Calculated properties

## Ac2BrIO8Y4 in No. 139, at the lattice parameters of Ac2La4O8IBr
r2SCAN results
hole mass (harmonic mean over directions): 1.487 m_e

## HfSSe5Sn2 in No. 156, uniaxial strain ε = -0.75% along [1-100]
rev-vdW-DF2 results
hole mass (harmonic mean over directions): 0.477 m_e
energy relative to the unstrained cell: 0.472 meV/atom
uniaxial stress, positive in tension: -0.757 GPa